Au 5-atom cluster on α-cristobalite SiO$_{2}$(101) with 4.9 F per square nanometre, not reacted with the substrate
functional: r2SCAN+rVV10
remark: this method missed its lab check; the flat form isn't level
energy of the heaped or upright form less the flat-lying form: 0.02 eV